formula; symmetry; theory; result
monoclinic Cs2PuI2Cl4; C2/m; r2SCAN+rVV10; "electron density-of-states effective mass 8.5 m_e; effective density of states for electrons at T = 300 K 6.2e+20 per cm³; energy distance to the next-lowest conduction band with the same spin orientation 0.22 eV; effective mass of holes 3.0 m_e; valence band DOS mass 3.4 m_e; effective valence band density of states (300 K) 1.6e+20 per cm³"
orthorhombic Sr2Si2O5(OH)2·H2O; Fdd2; r2SCAN; "electron density-of-states effective mass 0.46 m_e; effective density of states for electrons at T = 300 K 7.9e+18 per cm³; energy difference between the first and second conduction bands 1.67 eV; effective mass of holes 7.8 m_e; valence band DOS mass 6.0 m_e; effective valence band density of states (300 K) 3.7e+20 per cm³"
Er2Mn2O7 pyrochlore; -; r2SCAN+U; "electron density-of-states effective mass 1.0 m_e; effective density of states for electrons at T = 300 K 2.6e+19 per cm³; energy distance to the next-lowest conduction band with the same spin orientation 0.00 eV; energy separation to the opposite-spin conduction band minimum 1.26 eV; effective mass of holes 1.7 m_e; valence band DOS mass 4.5 m_e"
MgMo2O2(PO4)2; P1; r2SCAN+U; "electron density-of-states effective mass 7.8 m_e; effective density of states for electrons at T = 300 K 5.4e+20 per cm³; energy distance to the next-lowest conduction band with the same spin orientation 0.20 eV; effective mass of holes 0.89 m_e; valence band DOS mass 5.0 m_e; effective valence band density of states (300 K) 2.8e+20 per cm³"
tetragonal Rb2USCl5; I4mm; r2SCAN+U; "electron density-of-states effective mass 13 m_e; effective density of states for electrons at T = 300 K 1.1e+21 per cm³; energy distance to the next-lowest conduction band with the same spin orientation 0.00 eV; effective mass of holes 4.3 m_e; valence band DOS mass 6.0 m_e; effective valence band density of states (300 K) 3.7e+20 per cm³"
monoclinic Li3AmBr6; C2; r2SCAN+rVV10; "electron density-of-states effective mass 7.6 m_e; effective density of states for electrons at T = 300 K 5.3e+20 per cm³; energy distance to the next-lowest conduction band with the same spin orientation 3.24 eV; energy separation to the opposite-spin conduction band minimum 2.64 eV; effective mass of holes 4.0 m_e; valence band DOS mass 2.7 m_e"
triclinic C26H18Br2Cl2CuN4O6S2; P-1; r2SCAN+rVV10; "electron density-of-states effective mass 6.2 m_e; effective density of states for electrons at T = 300 K 3.8e+20 per cm³; energy distance to the next-lowest conduction band with the same spin orientation 0.57 eV; energy separation to the opposite-spin conduction band minimum 0.64 eV; effective mass of holes 4.7 m_e; valence band DOS mass 5.6 m_e"
orthorhombic Pb2PtO6; Pnnm; r2SCAN; "electron density-of-states effective mass 0.68 m_e; effective density of states for electrons at T = 300 K 1.4e+19 per cm³; energy difference between the first and second conduction bands 1.37 eV; effective mass of holes 3.1 m_e; valence band DOS mass 5.2 m_e; effective valence band density of states (300 K) 3e+20 per cm³"
NaBa3BiO6; R-3c; r2SCAN; "electron density-of-states effective mass 0.60 m_e; effective density of states for electrons at T = 300 K 1.2e+19 per cm³; energy difference between the first and second conduction bands 0.47 eV; effective mass of holes 3.1 m_e; valence band DOS mass 5.6 m_e; effective valence band density of states (300 K) 3.3e+20 per cm³"
tetragonal Ag3PO4; I-42m; r2SCAN; "electron density-of-states effective mass 0.40 m_e; effective density of states for electrons at T = 300 K 6.3e+18 per cm³; effective mass of holes 1.7 m_e; valence band DOS mass 4.4 m_e; effective valence band density of states (300 K) 2.3e+20 per cm³; energy offset between the first and second valence bands 0.39 eV"
trigonal SrMg2As2; P-3m1; r2SCAN+rVV10; "electron density-of-states effective mass 1.4 m_e; effective density of states for electrons at T = 300 K 4.2e+19 per cm³; energy difference between the first and second conduction bands 1.36 eV; effective mass of holes 0.63 m_e; valence band DOS mass 1.5 m_e; effective valence band density of states (300 K) 4.4e+19 per cm³"
tetragonal SrZnCl4; I4_1/a; r2SCAN+rVV10; "electron density-of-states effective mass 0.43 m_e; effective density of states for electrons at T = 300 K 7.1e+18 per cm³; energy difference between the first and second conduction bands 1.36 eV; effective mass of holes 3.4 m_e; valence band DOS mass 6.2 m_e; effective valence band density of states (300 K) 3.9e+20 per cm³"
RbAgLaBr5; C2/c; r2SCAN+rVV10; "electron density-of-states effective mass 28 m_e; effective density of states for electrons at T = 300 K 3.6e+21 per cm³; energy difference between the first and second conduction bands 0.00 eV; effective mass of holes 3.8 m_e; valence band DOS mass 3.0 m_e; effective valence band density of states (300 K) 1.3e+20 per cm³"
trigonal CsLiMnCl6; P312; r2SCAN+U+rVV10; "electron density-of-states effective mass 7.5 m_e; effective density of states for electrons at T = 300 K 5.2e+20 per cm³; energy distance to the next-lowest conduction band with the same spin orientation 0.02 eV; energy separation to the opposite-spin conduction band minimum 1.75 eV; effective mass of holes 6.9 m_e; valence band DOS mass 11 m_e"
monoclinic Cs2RbPaO4; P2/m; r2SCAN; "electron density-of-states effective mass 0.67 m_e; effective density of states for electrons at T = 300 K 1.4e+19 per cm³; energy difference between the first and second conduction bands 0.62 eV; effective mass of holes 2.2 m_e; valence band DOS mass 2.8 m_e; effective valence band density of states (300 K) 1.2e+20 per cm³"
orthorhombic KAuThSe3; Cmcm; r2SCAN+rVV10; "electron density-of-states effective mass 0.33 m_e; effective density of states for electrons at T = 300 K 4.9e+18 per cm³; energy difference between the first and second conduction bands 0.31 eV; effective mass of holes 0.85 m_e; valence band DOS mass 1.7 m_e; effective valence band density of states (300 K) 5.4e+19 per cm³"
orthorhombic SrB2Se6; Cmc2_1; r2SCAN+rVV10; "electron density-of-states effective mass 1.1 m_e; effective density of states for electrons at T = 300 K 2.9e+19 per cm³; energy difference between the first and second conduction bands 0.23 eV; effective mass of holes 1.8 m_e; valence band DOS mass 4.5 m_e; effective valence band density of states (300 K) 2.4e+20 per cm³"
NbSeS; P63mc; r2SCAN+rVV10; "electron density-of-states effective mass 7.5 m_e; effective density of states for electrons at T = 300 K 5.1e+20 per cm³; energy distance to the next-lowest conduction band with the same spin orientation 0.00 eV; effective mass of holes 3.3 m_e; valence band DOS mass 8.6 m_e; effective valence band density of states (300 K) 6.3e+20 per cm³"
tetragonal Na2Bi5AuO11; P4/mbm; r2SCAN; "electron density-of-states effective mass 0.49 m_e; effective density of states for electrons at T = 300 K 8.7e+18 per cm³; energy difference between the first and second conduction bands 0.29 eV; effective mass of holes 1.2 m_e; valence band DOS mass 3.1 m_e; effective valence band density of states (300 K) 1.4e+20 per cm³"
tetragonal K2MgZnF6; P4/mmm; r2SCAN; "electron density-of-states effective mass 0.55 m_e; effective density of states for electrons at T = 300 K 1e+19 per cm³; energy difference between the first and second conduction bands 3.66 eV; effective mass of holes 2.2 m_e; valence band DOS mass 3.7 m_e; effective valence band density of states (300 K) 1.8e+20 per cm³"
NaY(PO4)F; C2/m; r2SCAN; "electron density-of-states effective mass 0.53 m_e; effective density of states for electrons at T = 300 K 9.6e+18 per cm³; energy difference between the first and second conduction bands 0.65 eV; effective mass of holes 7.8 m_e; valence band DOS mass 13 m_e; effective valence band density of states (300 K) 1.1e+21 per cm³"
orthorhombic AgSbOS; Pbcm; r2SCAN; "electron density-of-states effective mass 1.1 m_e; effective density of states for electrons at T = 300 K 2.7e+19 per cm³; energy difference between the first and second conduction bands 0.14 eV; effective mass of holes 2.7 m_e; valence band DOS mass 5.7 m_e; effective valence band density of states (300 K) 3.4e+20 per cm³"
AgVS2; C2/m; r2SCAN; "electron density-of-states effective mass 4.8 m_e; effective density of states for electrons at T = 300 K 2.6e+20 per cm³; energy distance to the next-lowest conduction band with the same spin orientation 0.04 eV; effective mass of holes 1.4 m_e; valence band DOS mass 1.7 m_e; effective valence band density of states (300 K) 5.4e+19 per cm³"
C15H17NO4; P-1; r2SCAN+rVV10; "electron density-of-states effective mass 7.9 m_e; effective density of states for electrons at T = 300 K 5.6e+20 per cm³; energy difference between the first and second conduction bands 0.01 eV; effective mass of holes 11 m_e; valence band DOS mass 11 m_e; effective valence band density of states (300 K) 8.6e+20 per cm³"